| Crystal | Space group | System | Method | Remark | Result |
|---|---|---|---|---|---|
| titanium silicide (TiSi2) | Fddd | off-center P on the Ti site, a < b < c | GGA-PBEsol | not checked against measurements | formation energy relative to that of P's most stable site (extreme Ti-rich limit, where a native defect costs no energy) 5.81 eV; formation energy relative to that of P's most stable site (extreme Si-rich limit, where a native defect costs no energy) 0.52 eV; formation energy relative to that of P's most stable site (chemical potentials midway between their two extremes) 3.16 eV |
| NiSi2 | Fm-3m | interstitial P | r²SCAN | not checked against measurements; the real crystal may never be dilute in its defects; may not be converged with the cell's size | formation energy relative to that of P's most stable site (extreme Ni-rich limit, where a native defect costs no energy) 3.62 eV; formation energy relative to that of P's most stable site (extreme Si-rich limit, where a native defect costs no energy) 2.92 eV; formation energy relative to that of P's most stable site (chemical potentials midway between their two extremes) 3.25 eV |
| Ta | Im-3m | P(Ta) | r²SCAN | not checked against measurements | formation energy relative to that of P's most stable site 0.00 eV |
| intermetallic Al3Sc | Pm-3m | P(i) | RPBE | not checked against measurements; a host atom left its site as it relaxed; may not be converged with the cell's size | formation energy relative to that of P's most stable site (extreme Al-rich limit, where a native defect costs no energy) 1.26 eV; formation energy relative to that of P's most stable site (extreme Sc-rich limit, where a native defect costs no energy) 1.96 eV; formation energy relative to that of P's most stable site (chemical potentials midway between their two extremes) 1.59 eV |
| Nb | Im-3m | P(i) | RPBE | not checked against measurements | formation energy relative to that of P's most stable site 0.72 eV |
| niobium silicide (NbSi2) | P6222 | off-center P on the Nb site | RPBE | not checked against measurements | formation energy relative to that of P's most stable site (extreme Nb-rich limit, where a native defect costs no energy) 6.27 eV; formation energy relative to that of P's most stable site (extreme Si-rich limit, where a native defect costs no energy) 0.00 eV; formation energy relative to that of P's most stable site (chemical potentials midway between their two extremes) 3.12 eV |